Simulation summary

Within PBE, PtBi2 in P-3m1 (started as P-3m1) is found to have a density of states within about 0.2 eV of the Fermi level of 0.631 states/eV per atom and an energy relative to the Pa-3 structure of 23.93 meV/atom.
Within PBEsol, Ag2PbAsI in P3m1 (-0.75% biaxial strain in the (0001) plane) (remark: without LO-TO splitting) is found to have a highest zone-center phonon frequency of 193 cm⁻¹.
Within PBEsol, Cs₂HgS₂ in Pbam, #55 is found to have a static dielectric constant of 7.5.
TiWCN in R3m, #160 was studied in SevenNet-l3i5 (machine-learned potential), where its bulk modulus equals 329 GPa.
A 2D form of NbMo₂S₃Se₃ (+2% biaxial strain in its plane) was studied in PBE (remark: doubtful), where its work function equals 5.50 eV.
Within HSE06@PBE, ordered Ge₀.₅Si₀.₅O₂ in I4̄, #82 is found to have a computed smallest direct gap of 6.430 eV.
CuZnO₂ in P4mm, #99 was studied in LDA, where its density of states within about 0.2 eV of the Fermi level equals 0.216 states/eV per atom and its mean Fermi velocity equals 5.453 10⁵ m/s.
Y₂ScInN₄ in R3̄m, #166 was studied in MACE-MPA-0 (machine-learned potential), where its volume equals 13.5 Å³ per atom.
V₃Cu₃Sn₂ in P6̄m2, #187 was studied in MACE-MPA-0 (machine-learned potential), where its elastic constant C44 equals 41.46 GPa.
VAlN in P4/nmm, #129 was studied in PET-MAD-S 1.6 (machine-learned potential), where its volume equals 11.0 Å³ per atom.
Al₅GaAs₆ in P31m, #157 was studied in PBE, where its bulk modulus equals 66 GPa.
Cu9InSn2 in P2 was studied in PBEsol, where its density equals 9.196 g/cm³, its mean distance to the nearest neighbour equals 2.571 Å, its lattice constant a equals 5.254 Å, its lattice constant b equals 4.665 Å, its lattice constant c equals 6.870 Å and its β of the conventional cell equals 97.71 °.
Within revTPSS, Bi₂FeAlO₆ in R3, #146 (+0.8% biaxial strain in the (11-20) plane) (remark: doubtful) is found to have a mean electron effective mass of 6.08 electron masses.
Within PET-MAD-S 1.6 (machine-learned potential), a 2D form of tantalum diselenide (+1% uniaxial strain in its plane, at right angles to a shortest lattice vector) is found to have a lowest optical phonon at the zone centre (negative if imaginary) of 124.7 cm⁻¹.
La₂LuAl₃O₉ in Cmmm, #65 was studied in r2SCAN, where its density equals 7.157 g/cm³, its mean distance to the nearest neighbour equals 2.015 Å, its lattice constant a equals 5.298 Å, its lattice constant b equals 15.87 Å, its lattice constant c equals 3.741 Å and its mean distance from the Lu site to its 12 nearest neighbours equals 2.612 Å.
Within r2SCAN+D3(BJ), PbSiAs₂ in R3m, #160 (at 1.5 GPa) is found to have a lattice constant a of 3.833 Å, a lattice constant c of 25.69 Å, a density of 5.868 g/cm³, a mean distance to the nearest neighbour of 2.429 Å, a shortest distance from As to its first shell of neighbours of 2.290 Å and a longest distance from As to its first shell of neighbours of 2.433 Å.
Within PBE+U, Sr₄Co₆SO₁₆ in Fmm2, #42 is found to have a formation energy of -2.02 eV per atom.
Fe2Co3Pt3 in Pmmm was studied in MACE-MPA-0 (machine-learned potential), where its formation energy equals -0.15 eV per atom.
ordered In₀.₅Al₀.₅Sb in R3m, #160 (-2% uniaxial strain along [0001]) was studied in SevenNet-0+D3(BJ) (machine-learned potential) (remark: without LO-TO splitting), where its highest zone-center phonon frequency equals 292 cm⁻¹.
Within LDA, BaCa₂Ti₃O₉ in Cmmm, #65 (at 1.5 GPa) is found to have a volume of 11.4 Å³ per atom.
ScInAl₂S₆ in R3, #146 was studied in PBEsol (remark: without LO-TO splitting), where its highest zone-center phonon frequency equals 363 cm⁻¹.
Within PBEsol, ordered HgS₀.₇₅Te₀.₂₅ in I4̄2m, #121 (+1.2% biaxial strain in the (001) plane) is found to have a strain normal to the (001) plane of -1.834 %.
Ge₄Si₃C in Cm, #8 (-1.2% biaxial strain in the (001) plane) was studied in PET-MAD-S 1.6 (machine-learned potential), where its energy relative to the unstrained cell equals 2.999 meV/atom and its mean in-plane stress, positive in tension equals -2.207 GPa.
strontium hydride in Pnma, #62 (on the lattice of BaH2) was studied in PBEsol, where its shear modulus (Hill average) equals 14.66 GPa, its Young's modulus (Hill average) equals 33.42 GPa, its Poisson's ratio (Hill average) equals 0.140, its longitudinal speed of sound in a polycrystal equals 3.514 km/s and its transverse speed of sound in a polycrystal equals 2.274 km/s.